First-principles data

Formula & System & Functional & Remark & Offset ΔQ of the potential energy curve minima for charge states +2 and +1 [amu^½ Å] & Maximum atomic displacement between charge states +2 and +1 [Å] \\
\hline
beta-gallia & complex of a vacant O site and Sn incorporated on the Ga sublattice, Ga site of CN 6 (mean Ga–O 2.00 Å) plus O site of CN 4 (mean O–Ga 2.01 Å), net spin 1 μB at charge +2, 0 μB at charge +1, metastable at charges +2 and +1 & DFT-HSE06 & one charge is never the lowest (negative U); the pair isn't bound at some charges & 4.24 & 0.34 \\